Within r2SCAN molecular dynamics, one impact of a neutral 35 eV Ar atom on Mo(110) covered by a half-monolayer O adlayer in threefold hollows, (2×1) periodicity (incident along the normal, aimed at a point 0.1 Å from the middle of the widest gap between the top atoms, on a line that passes 1.57 Å from Mo 0.1 Å below the top and 1.60 Å from Mo 0.1 Å below the top, slab at 0 K, depths below the host's highest atom, negative above it) (remark: one trajectory, not a mean) is found to have a kinetic energy of the substrate at t = 1 fs of 0.00 eV, a kinetic energy of the substrate at t = 6 fs of 0.00 eV, a kinetic energy of the substrate at t = 11 fs of 0.00 eV, a kinetic energy of the substrate at t = 16 fs of 0.01 eV, a kinetic energy of the substrate at t = 21.1 fs of 0.10 eV and a kinetic energy of the substrate at t = 27.8 fs of 1.70 eV.
Within r2SCAN molecular dynamics, one impact of a neutral 50 eV Ar atom on reconstructed F-terminated a-SiO2 surface (incident along the normal, aimed at a point 0.1 Å from the highest Si atom, on a line that passes 0.89 Å from F 0.8 Å above the top and 0.10 Å from Si 0.4 Å below the top, slab at 0 K, depths below the host's highest atom, negative above it) (remark: one trajectory, not a mean; a learned potential made the glass) is found to have a kinetic energy of the substrate at t = 0.8 fs of 0.00 eV, a kinetic energy of the substrate at t = 5 fs of 0.00 eV, a kinetic energy of the substrate at t = 9.2 fs of 0.03 eV, a kinetic energy of the substrate at t = 13.6 fs of 1.46 eV, a kinetic energy of the substrate at t = 18.7 fs of 13.82 eV and a kinetic energy of the substrate at t = 24.7 fs of 22.84 eV.